| formula | case | method | remark | result |
|---|---|---|---|---|
| a-In–Ga–Zn–O with cation ratio In:Ga:Zn = 2:1:3 | In atom (neighbours O at 2.09, 2.20, 2.24, 2.27 and 2.31 Å; nearest metal Zn at 2.96 Å; 1.83 Å from the defect) at an O vacancy with one H 2.1 Å away (charge 0; as H on metal; the missing O was bonded to 2 In, 1 Ga and 1 Zn; the metals nearest to the vacant site are In at 1.7 Å, In at 1.8 Å, Ga at 2.5 Å, Zn at 2.6 Å and Zn at 3.2 Å) | HSE06 on r2SCAN geometries | a learned potential made the glass; this form is never the stable one in HSE06 | s-orbital spin population in the atom's PAW sphere 0.056 electrons; p-orbital spin population in the atom's PAW sphere 0.049 electrons; local d spin magnetization in the PAW sphere 0.017 electrons |
| amorphous In-Ga mixed oxide with a molar In-to-Ga ratio of 1:1 | Ga atom (neighbours O at 1.79, 1.83 and 1.84 Å; nearest metal Ga at 2.75 Å; 2.03 Å from the defect) at an O vacancy holding one H (charge 0; as H on metal; the missing O was bonded to 1 In and 2 Ga; nearest metals Ga at 2.0 Å, Ga at 2.3 Å, In at 2.4 Å, In at 2.7 Å and In at 3.5 Å) | HSE06 on r2SCAN geometries | a learned potential made the glass; this form is never the stable one in HSE06 | s-orbital spin population in the atom's PAW sphere 0.036 electrons; p-orbital spin population in the atom's PAW sphere 0.071 electrons; local d spin magnetization in the PAW sphere 0.019 electrons |
| amorphous InGaZnO4 | In atom (neighbours O at 2.04, 2.06, 2.13, 2.19 and 2.20 Å; nearest metal Ga at 2.85 Å; 7.24 Å from the defect) at an O vacancy holding one H (charge 0; as H on metal; the missing O was bonded to 1 In, 1 Ga and 2 Zn; nearest metals Zn at 2.0 Å, Zn at 2.0 Å, Ga at 2.5 Å, In at 2.6 Å and Ga at 3.3 Å) | r²SCAN | a learned potential made the glass; this form is never the stable one in HSE06 | s-orbital spin population in the atom's PAW sphere 0.002 electrons; p-orbital spin population in the atom's PAW sphere 0.001 electrons; local d spin magnetization in the PAW sphere 0.001 electrons |
| amorphous In-Zn mixed oxide with a molar In-to-Zn ratio of 5:1 | In atom (neighbours O at 2.10, 2.12, 2.15, 2.18 and 2.23 Å; nearest metal In at 3.04 Å; 2.2 Å from the defect) at an O vacancy with one H 3.6 Å away (charge 0; as H on metal; the missing O was bonded to 4 In; the metals nearest to the vacant site are In at 2.0 Å, In at 2.2 Å, In at 2.4 Å, In at 2.5 Å and In at 3.5 Å) | r²SCAN | a learned potential made the glass; it may ionize in a larger cell; this form is never the stable one in HSE06 | s-orbital spin population in the atom's PAW sphere 0.026 electrons; p-orbital spin population in the atom's PAW sphere 0.026 electrons; local d spin magnetization in the PAW sphere 0.009 electrons |
| amorphous Ga-Zn oxide (Ga:Zn = 2:1) | O atom (neighbours Ga at 1.86 Å (which has 4 O), Ga at 1.90 Å (4 O), Ga at 1.92 Å (2 O); 2.77 Å from the defect) at an O vacancy holding one H (charge 0; as H on metal; the missing O was bonded to 2 Ga and 1 Zn; nearest metals Zn at 1.7 Å, Ga at 2.1 Å, Ga at 2.5 Å, Ga at 3.0 Å and Ga at 3.2 Å) | r²SCAN | a learned potential made the glass; it may ionize in a larger cell; this form is never the stable one in HSE06 | s-orbital spin population in the atom's PAW sphere 0.007 electrons; p-orbital spin population in the atom's PAW sphere 0.041 electrons |
| amorphous In-Ga-Zn oxide (In:Ga:Zn = 2:1:1) | In atom (neighbours O at 2.10, 2.19, 2.20, 2.21 and 2.28 Å; H at 2.01 Å; nearest metal Zn at 3.17 Å; 2.01 Å from the defect) at an O vacancy holding one H (charge 0; as H on metal; the missing O was bonded to 3 In and 1 Zn; nearest metals In at 2.0 Å, In at 2.1 Å, In at 2.4 Å, Zn at 2.5 Å and Zn at 3.5 Å) | r²SCAN | a learned potential made the glass; it may ionize in a larger cell; this form is never the stable one in HSE06 | s-orbital spin population in the atom's PAW sphere 0.021 electrons; p-orbital spin population in the atom's PAW sphere 0.018 electrons; local d spin magnetization in the PAW sphere 0.008 electrons |
| amorphous In-Ga-Zn oxide (In:Ga:Zn = 2:3:1) | O atom (neighbours Ga at 1.89 Å (which has 4 O), Ga at 2.03 Å (5 O), Zn at 2.10 Å (4 O), In at 2.41 Å (4 O); 2.1 Å from the defect) at an O vacancy (charge +1; the missing O was bonded to 1 In and 2 Ga; nearest metals In at 1.4 Å, Ga at 2.0 Å, Ga at 2.4 Å, In at 3.3 Å and Zn at 3.5 Å) | HSE06 on r2SCAN geometries | a learned potential made the glass; this form is never the stable one in HSE06 | s-orbital spin population in the atom's PAW sphere 0.007 electrons; p-orbital spin population in the atom's PAW sphere 0.087 electrons |
| a-In–Ga–Zn–O with cation ratio In:Ga:Zn = 1:1:2 | H atom (neighbours Zn at 1.77 Å (which has 3 O), In at 1.93 Å (4 O); nearest O at 2.65 and 2.70 Å) at an O vacancy holding one H (charge 0; as H on metal; the missing O was bonded to 2 In and 2 Zn; nearest metals In at 2.0 Å, Zn at 2.1 Å, In at 2.2 Å, Zn at 2.2 Å and Zn at 3.5 Å) | LAK on r2SCAN geometries | a learned potential made the glass; this form is never the stable one in HSE06 | s-orbital spin population in the atom's PAW sphere 0.025 electrons |